Calculated properties

rhombohedral SrTaN₂ [R3̄m] by r2SCAN -> E_f -1.22 eV/atom
monoclinic Cs₃Ge₃BrCl₈ [Cm] by r2SCAN+rVV10 -> E_f -1.56 eV/atom
rhombohedral La₂Ru₃Sn [R3̄m] by PBEsol -> E_f -0.24 eV/atom
rhombohedral La₂MnPdO₆ [R3̄] by r2SCAN -> E_f -2.59 eV/atom
orthorhombic Ca₃Y(BO₃)₃ [Amm2] by r2SCAN -> E_f -3.17 eV/atom
hexagonal SrSmO(BO₃) [P6̄m2] by r2SCAN -> E_f -3.25 eV/atom
NaAuI2 [R-3m] by HSE06 -> E_f -0.75 eV/atom
hexagonal SrHgIn [P6₃/mmc] by r2SCAN -> E_f -0.57 eV/atom
tetragonal CaPtN [P4/mmm] by r2SCAN+rVV10 -> E_f -0.84 eV/atom
NbOBrCl [C2] by vdW-DF-cx -> E_f -1.78 eV/atom
orthorhombic InSiHS [Pmn2₁] by r2SCAN+rVV10 -> E_f -0.31 eV/atom
monoclinic ordered K₁.₅Na₁.₅As [P2₁/m] by r2SCAN+rVV10 -> E_f -0.51 eV/atom